DFT results

| crystal | system | functional | remark | result |
|---|---|---|---|---|
| Ag–Tl pair (neutral atoms, isolated) | energies in the center-of-mass system, collision at zero impact parameter, lowest state found | scalar-relativistic LDA | not checked against measurements | distance of closest approach r$_0$ at E = 300 eV 1.012 angstrom; distance of closest approach r$_0$ at E = 1000 eV 0.758 angstrom; distance of closest approach r$_0$ at E = 3000 eV 0.557 angstrom |
| Ni solutes at the symmetric Σ11 (113)[1$\bar{1}$0] tilt boundary in fcc Rh | substitutional at Rh site, 2.78 solute atoms/nm² | r²SCAN + Landauer transport | this method missed its lab check on pure metals' clean boundaries; what a magnetic solute adds depends strongly on the functional; the functionals differ on the solute's moment; may not be converged | additional specific resistance due to the solute 0.049 fΩ m²; area-specific resistance 0.243 fΩ m²; ⟨R⟩, average electron reflection probability 36.5 %; areal Landauer conductance 1.499 ×10¹⁵ S/m² |